Crystal & Space group & Case & Method & Remark & Result \\
\hline
Cu3GePt4(114) & I4/mmm & - & RPBE & on (114), O next to Ge, H to Pt & barrier to splitting gaseous H2O in RPBE 0.90 eV; barrier to splitting adsorbed H2O in RPBE 1.03 eV; transition-state energy for splitting H2O in RPBE 0.90 eV \\
Ti5SiSb2 & I4/mcm & (100) surface & RPBE & on (100), with the saddle 0.57 eV below the gas & barrier to splitting gaseous H2O in RPBE 0.00 eV \\
Fe5B2P & I4/mcm & (001) surface & RPBE & on (001), next to Fe & barrier to splitting gaseous H2O in RPBE 0.81 eV; transition-state energy for splitting H2O in RPBE 0.81 eV; energy of H2O's fragments side by side in RPBE 0.20 eV \\
ordered Hf0.5Zr0.5C(10-14) & R-3m & - & RPBE & on (10−14), with the saddle 0.03 eV below the gas & barrier to splitting gaseous H2O in RPBE 0.00 eV \\
InMgPt(111) & F-43m & - & RPBE & on the Mg side of (111), with the saddle 0.07 eV below the gas & barrier to splitting gaseous H2O in RPBE 0.00 eV \\
Al5Ir3La2(010) & Ibam & - & RPBE & on (010), with the saddle 0.04 eV below the gas & barrier to splitting gaseous H2O in RPBE 0.00 eV \\
Mo2S2Sb(10-1) & P21/m & - & RPBE & on (10−1), nearest to Mo and Sb & barrier to splitting gaseous H2O in RPBE 1.21 eV; barrier to splitting adsorbed H2O in RPBE 1.49 eV; transition-state energy for splitting H2O in RPBE 1.21 eV; energy of H2O's fragments side by side in RPBE 0.66 eV \\
NiY3(010) & Pnma & - & RPBE & on (010), with the saddle 0.49 eV below the gas & barrier to splitting gaseous H2O in RPBE 0.00 eV \\